Calculated properties

formula & symmetry & system & theory & remark & formation energy [eV per atom] \\
\hline
InSnTi$_{6}$ & P2$_{1}$/m, monoclinic & 2 + 2 superlattice & DFT-LDA & doubtful: it includes the strain energy of another functional's geometry & -0.24 \\
CrNV & P31m, trigonal & 1 + 1 superlattice & DFT-LDA & - & -0.99 \\